First-principles data

At the AM05 level, Y2ZnIn [Fm-3m] (remark: doubtful: it includes the strain energy of another functional's geometry) shows an energy relative to the P4/mmm structure of 16.30 meV/atom.
At the optB88-vdW level, Au2CoSn [Fm-3m, No. 225] (remark: not the ground state; doubtful: it includes the strain energy of another functional's geometry) shows an energy relative to the P4/mmm structure of 31.95 meV/atom.